Formula  Case  Theory  Remark  Result
amorphous In-Ga-Zn-O (In:Ga:Zn = 2:2:1)  28 Ga atoms, quenched structure 7, no defects  r2SCAN with semicore states  such values missed their lab check; a learned potential made the glass  mean absolute C_Q(⁷¹Ga) (all sites) 17.5 MHz; mean absolute value of C_Q (eQV_zz/h) for ⁷¹Ga in the 18 GaO4 units 18.8 MHz; mean absolute value of C_Q (eQV_zz/h) for ⁷¹Ga in the 9 GaO5 units 16.4 MHz
GeCl<sub>2</sub>(NSi<sub>2</sub>H<sub>6</sub>)⁺ formation from gas-phase GeCl<sub>3</sub>(NSi<sub>2</sub>H<sub>6</sub>) (e⁻ + GeCl<sub>3</sub>(NSi<sub>2</sub>H<sub>6</sub>) → GeCl<sub>2</sub>(NSi<sub>2</sub>H<sub>6</sub>)⁺ + Cl + 2e⁻)  -  r2SCAN-D4//ωB97X-D3(BJ)  not checked against measurements  thermochemical threshold E<sub>th</sub>(0 K) 11.43 eV
HF<sub>2</sub>⁻-induced splitting of the Si–Si linkage in Si(OH)<sub>3</sub>-SiH<sub>3</sub> (a molecular model of silicon) in water with NH<sub>4</sub>⁺ present  3 additional explicit water molecules, 1 M preassociated etchant, associative pathway  ωB97M-V/C-PCM//B3LYP-D4  this method missed its lab check  G<sub>rel</sub> of intermediate 3 (bond cleaved, new substituent on the central atom, 25 °C, zero at isolated reactants) 53.0 kJ mol⁻¹; G(TS4) − G(separated reactants) at 25 °C (TS4 involving 2 H transfers) 70.7 kJ mol⁻¹; free energy of the product complex with respect to the isolated reactants at 25 °C -114.2 kJ mol⁻¹
perovskite (CaTiO<sub>3</sub>)_8 containing 1 substitutional Hf at Ti positions  stress-free, space group P1, pseudocubic axes a ≤ b ≤ c, single domain at 0 K and fixed strain  r2SCAN+rVV10 with PBEsol's Born charges and ε∞  this method missed its lab check; functionals disagree on how polar it is; the cell is polar, so this may be a frozen ferroelectric's response; r2SCAN+rVV10 overestimates undoped CaTiO3's permittivity  secant permittivity along a between ±1 MV/cm 164; induced polarization along the a axis at 1 MV/cm for the stiffer field polarity 14.04 μC/cm2; energy storage density at 1 MV/cm along the a axis, in the stiffer sense 5.42 J/cm³; dielectric polarisation induced along a by a 1 MV cm⁻¹ field in the higher-permittivity sense 14.89 μC/cm2; stored energy density at 1 MV/cm along a (softer field polarity) 5.42 J/cm³